Simulation summary

Crystal & Case & Method & Energy relative to the unstrained cell [meV/atom] & Mean in-plane stress, positive in tension [GPa] \\
\hline
CdI2-type HfS$_{2}$ & +1.5% biaxial strain in the (0001) plane & optB88-vdW & 5.177 & 2.421 \\